DFT results

crystal, symmetry, case, theory, remark, result
Ge5C, I-4m2, "neutral Ge vacancy (site 2 of 3), 30-atom cell, Ge-rich", DFT-PBE, doubtful: it includes the strain energy of another functional's geometry, ΔE_f -0.47 eV
(010) orthorhombic dinickel germanide surface, Pnma, 3.8 Å film, DFT-PBEsol, -, surface energy σ 1.85 J m-2
rhombohedral Li2TaNbO6, R3, "manganese substituting for lithium (site 1 of 2), 1 in 8", DFT-PBEsol, "doubtful: the moment doesn't fit the electron count, so bands are partly filled on this k-mesh", total spin moment m_s of the cell 5.256 μB; largest atomic spin magnetic moment 4.303 μB
(001) orthorhombic Mn2ZnS3 surface, Immm, 21.4 Å film, DFT (LDA), not the ground state; doubtful: it includes the strain energy of another functional's geometry, surface energy σ 0.98 J m-2
monoclinic Cs2HgS2, P21/c, -, DFT-PBEsol, -, unit-cell edge length a 4.523 Å; lattice parameter b 10.10 Å; lattice parameter c 7.918 Å
VCrBr3Cl3, -, isolated sheet, MS2, doubtful, EA 5.14 eV
monoclinic Mg6CoNi2, P2, -, DFT-PBEsol, -, density ρ 3.577 g/cm³; average nearest-neighbor distance ⟨d_NN⟩ 2.613 Å; unit-cell edge length a 5.120 Å; lattice parameter b 13.10 Å; lattice parameter c 5.127 Å; β (conventional cell) 119.6 °
monoclinic TaGaAs, C2, -, MACE-MPA-0 (machine-learned potential), -, G_Hill 82.14 GPa; E_VRH 216.8 GPa